DFT results

beta-Ga2O3 [C2/m, #12], N–vacancy defect pair (N_O–V_Ga), charge +3, spin 1/2, on the Ga site with 4 O at a mean 1.84 Å and the O site with 3 Ga at a mean 1.91 Å, about Cs symmetry, nucleus: N with 3 O at 1.32 to 1.33 Å, part of the defect and with the most spin by DFT-HSE06 -> isotropic ¹⁴N hyperfine coupling a 124 MHz, axial ¹⁴N hyperfine coupling b (A∥ = a + 2b) 31.4 MHz, quadrupole coupling eQVzz/h of ¹⁴N -5.31 MHz, field-gradient asymmetry η 0.00, net spin on the atom (in its Voronoi cell) 0.491 electrons, net s spin on the atom (in its PAW sphere) 0.043 electrons
beta-Si3N4 [P63/m, #176], Si-site Y, charge +1, spin 1, about Cs symmetry, nucleus: N with 2 Si at 1.78 Å, with the most spin by DD-PBE0 on HSE06 geometries -> isotropic ¹⁴N hyperfine coupling a 35.4 MHz, axial ¹⁴N hyperfine coupling b (A∥ = a + 2b) -19.1 MHz, quadrupole coupling eQVzz/h of ¹⁴N -3.44 MHz, net spin on the atom (in its Voronoi cell) 1.480 electrons
BN [F-43m], interstitial B, charge +2, spin 1/2, about C3v symmetry, nucleus: N with 4 B at 1.50 to 1.59 Å, 2.49 Å from the atom with the most spin, mean of 3 alike by DFT-HSE06 (remark: this charge is never the stable one) -> isotropic ¹⁴N hyperfine coupling a 9.47 MHz, axial ¹⁴N hyperfine coupling b (A∥ = a + 2b) 1.34 MHz, quadrupole coupling eQVzz/h of ¹⁴N 0.46 MHz, field-gradient asymmetry η 0.33, net spin on the atom (in its Voronoi cell) 0.024 electrons, net s spin on the atom (in its PAW sphere) 0.003 electrons
sinoite (Si2N2O), Si-site Cu, charge 0, spin 3/2, about C1 symmetry, nucleus: N with 2 Si at 1.68 to 1.69 Å and 1 Cu at 1.87 Å, 1.87 Å from the atom with the most spin by PBEsol on HSE06 geometries -> isotropic ¹⁴N hyperfine coupling a 7.61 MHz, axial ¹⁴N hyperfine coupling b (A∥ = a + 2b) 3.48 MHz, quadrupole coupling eQVzz/h of ¹⁴N -1.64 MHz, net spin on the atom (in its Voronoi cell) 0.315 electrons
AlN, N-site vacancy, charge 0, spin 1/2, about Cs symmetry, nucleus: N with 4 Al at 1.88 to 1.89 Å, 3.74 Å from the atom with the most spin, mean of 2 alike by DD-PBE0 on HSE06 geometries -> isotropic ¹⁴N hyperfine coupling a 13.2 MHz, axial ¹⁴N hyperfine coupling b (A∥ = a + 2b) 1.54 MHz, quadrupole coupling eQVzz/h of ¹⁴N -0.16 MHz, net spin on the atom (in its Voronoi cell) 0.033 electrons
GaN, Ga-site Cu, charge +1, spin 3/2, about C3v symmetry, nucleus: N with 1 Cu at 1.96 Å and 3 Ga at 1.97 Å, 1.96 Å from the atom with the most spin by PBEsol on HSE06 geometries -> isotropic ¹⁴N hyperfine coupling a 7.01 MHz, axial ¹⁴N hyperfine coupling b (A∥ = a + 2b) 3.42 MHz, quadrupole coupling eQVzz/h of ¹⁴N 0.85 MHz, net spin on the atom (in its Voronoi cell) 0.330 electrons
monoclinic HfO2 [P21/c, #14], N–H defect pair (N_O–H_i), charge +1, spin 1/2, on the O site with 3 Hf at a mean 2.08 Å, about C1 symmetry, nucleus: N with 1 H at 1.03 Å and 3 Hf at 2.17 to 2.50 Å, part of the defect and with the most spin by DFT-HSE06 (remark: this charge is never the stable one) -> isotropic ¹⁴N hyperfine coupling a 24.0 MHz, axial ¹⁴N hyperfine coupling b (A∥ = a + 2b) 36.6 MHz, net spin on the atom (in its Voronoi cell) 0.717 electrons, net s spin on the atom (in its PAW sphere) 0.018 electrons, net p spin on the atom (in its PAW sphere) 0.500 electrons
alpha-Al2O3, N–H defect pair (N_O–H_i), charge +1, spin 1/2, about C1 symmetry, nucleus: N with 1 H at 1.03 Å and 4 Al at 1.93 to 2.22 Å, part of the defect and with the most spin by DFT-HSE06 -> isotropic ¹⁴N hyperfine coupling a 17.7 MHz, axial ¹⁴N hyperfine coupling b (A∥ = a + 2b) 35.4 MHz, quadrupole coupling eQVzz/h of ¹⁴N 4.87 MHz, field-gradient asymmetry η 0.72, net spin on the atom (in its Voronoi cell) 0.659 electrons, net s spin on the atom (in its PAW sphere) 0.016 electrons
low quartz (SiO2), Al–N defect pair (Al_Si–N_O), charge +1, spin 1/2, about C1 symmetry, nucleus: N with 1 O at 1.34 Å, 1 Si at 1.82 Å and 1 Al at 1.92 Å, part of the defect and with the most spin by r²SCAN on HSE06 geometries (remark: in a test radical the isotropic part was over 25% off the all-electron value) -> isotropic ¹⁴N hyperfine coupling a 53.4 MHz, axial ¹⁴N hyperfine coupling b (A∥ = a + 2b) 35.9 MHz
4H-SiC [P63mc], B on C's site next to N on C's site, 4H polytype, charge +1, spin 1/2, on the hexagonal site of C and the quasi-cubic site of C, about C1 symmetry, nucleus: N with 4 Si at 1.89 to 1.91 Å, part of the defect, 3.09 Å from the atom with the most spin by DD-PBE0 on HSE06 geometries -> isotropic ¹⁴N hyperfine coupling a -0.18 MHz, axial ¹⁴N hyperfine coupling b (A∥ = a + 2b) 0.34 MHz, quadrupole coupling eQVzz/h of ¹⁴N -0.30 MHz, net spin on the atom (in its Voronoi cell) 0.004 electrons